Computed values

Crystal  Symmetry  System  Theory  Result
Hf4N  Pmna  -  r²SCAN  ΔHf -0.84 eV per atom
Ni9ScU2  R3m, #160  (01-12) slab  r²SCAN  E_surf 2.10 J/m^2